We ran r2SCAN+rVV10 on Zr3Te4 (space group P63/m) (species: Bi Sb) and found that its reaction exothermicity with solid bismuth is 0.06 eV/atom, its first-step mass gain due to Bi uptake is 26.7 %, its reaction exothermicity with solid antimony is 0.62 eV/atom and its first-step mass gain due to Sb uptake is 7.8 %.